Calculated properties

r²SCANh predicts that Ga4Al2PSb5 in R3 has a calculated energy gap of 0.8 eV.
HSE06+D3(BJ) predicts that VTe2 in R3m (at 1 GPa) has a calculated energy gap of 0.0 eV.